DFT results

Task: estimate the DFT (LDA) result for a 2D sheet of 2H-lead iodide [P-3m1, #164] (3 layers).
Answer: ionization energy 6.47 eV

Task: estimate the PET-OMat-S (machine-learned potential) result for zinc-blende SnSi.
Answer: shear modulus (Hill average) 36.19 GPa, Young's modulus (Hill average) 88.17 GPa, energy of mixing from Si and Sn in the Fd-3m structure 150.9 meV/atom, Poisson's ratio (Hill average) 0.218, longitudinal speed of sound in a polycrystal 4.801 km/s and transverse speed of sound in a polycrystal 2.883 km/s

Task: estimate the rev-vdW-DF2 result for the (001) Co1 Si1 Ti1 surface [Pnma, #62] (13.8 Å film).
Answer: work function 3.73 eV

Task: estimate the DFT-PBEsol result for the (11-20) C1 Nb1 Ti1 surface [P3m1, #156] (7.7 Å film) (remark: doubtful: it includes the strain energy of another functional's geometry).
Answer: surface energy 3.00 J/m2

Task: estimate the DFT-PBEsol result for the (11-20) Mg2 S3 Se2 Zn3 surface [R3m, #160] (7.9 Å film).
Answer: ionization energy 6.12 eV

Task: estimate the DFT-r2SCAN result for Br2 Cl3 Cs1 I1 Pb2 Rb1 [Pmm2, #25].
Answer: mean electron effective mass 0.25 m_e

Q: What does DFT-PBEsol give for Sr2HfTiO6 [Fm-3m]?
A: The bulk modulus is 181 GPa.

Task: estimate the AM05 result for the (010) surface of ZnSiPAs [Cc] (3.9 Å film).
Answer: ionization energy 5.47 eV

Q: What does DFT-PBE give for the point defect V_N^0 (site 8 of 16) in Ge1 N4 Si2 [P1, #1] (28-atom cell)?
A: The net spin moment of the cell is 0.999 μB and the largest spin moment on one atom is 0.153 μB.

Q: What does PET-OMAD-S (machine-learned potential) give for the (001) rock-salt titanium carbide surface [Fm-3m, #225] (17.2 Å film)?
A: The surface energy is 1.96 J/m2.
When TiC (Fm-3m) is measured, the mean surface energy is 1.19 J/m² (polycrystal).

Q: What does DFT-r2SCAN give for the point defect V_P^0 (site 1 of 2) in Al6 N1 P5 [P31m, #157] (36-atom cell)?
A: The mean outward shift of the defect site's first shell of neighbours is -0.167 Å and the largest shift of a host atom is 0.363 Å.

Task: estimate the DFT (LDA) result for the (10-10) surface of Pb2CdS2Se [P-3m1] (7.1 Å film) (remark: doubtful: it includes the strain energy of another functional's geometry).
Answer: surface energy 0.61 J/m2

Q: What does PET-OMat-S (machine-learned potential) give for the (11-20) surface of TaAl [P-6m2] (4.4 Å film)?
A: The surface energy is 1.79 J/m2.

Q: What does DFT-r2SCAN give for the point defect C_N (next to 3 Al and 3 In) in Al2 In1 N4 Sc1 [R3m, #160] (1 in 16) (remark: doubtful: the moment doesn't fit the electron count, so bands are partly filled on this k-mesh)?
A: The net spin moment of the cell is 0.837 μB and the largest spin moment on one atom is 0.212 μB.

Task: estimate the DFT-r2SCAN result for NaSbO2 [C2/c].
Answer: mean electron effective mass 0.40 m_e

Task: estimate the DFT-PBEsol result for the point defect V_Hf^0 (6-fold site) in Ba2 Hf7 O16 [R-3, #148] (25-atom cell, from the pure elements).
Answer: formation energy 18.70 eV

Task: estimate the DFT-r2SCAN result for the (010) surface of Hf5NbC6 [C2/m] (14.7 Å film).
Answer: density of states within about 0.2 eV of the Fermi level 0.255 states/eV per atom

Q: What does DFT-PBEsol give for the (100) As2 Co1 Fe1 surface [Pmn21, #31] (8.5 Å film) (remark: doubtful)?
A: The surface energy is 1.93 J/m2.

Task: estimate the PW91 result for the point defect Pb_In in Al1 Ga2 In1 Sb4 [Pm, #6] (1 in 4) (remark: doubtful).
Answer: net spin moment of the cell 0.040 μB and largest spin moment on one atom 0.004 μB

Q: What does DFT-PBE give for the (001) surface of BaPtAs [P213] (13.6 Å film)?
A: The work function is 3.21 eV.

Q: What does DFT-PBEsol give for the point defect V_Au^0 in Au2 Se4 Sr1 [I41/a, #88] (28-atom cell)?
A: The theoretical widest gap near the Fermi level is 0.319 eV and the theoretical gap between filled and empty levels is 0.000 eV.

Task: estimate the PBE+D3(BJ) result for a 2D sheet of Ce1 La1 Te6 [Amm2, #38] (2 layers) (remark: doubtful).
Answer: cleavage energy 0.56 J/m2

Task: estimate the DFT-PBE result for Li2CO3 [C2/m].
Answer: mean distance from Li to its 6 nearest neighbours 2.195 Å

Q: What does DFT-PBE give for H4 Ni1 O10 Pd1 S2 [P-1, #2]?
A: The mean distance from Pd to its 6 nearest neighbours is 2.357 Å.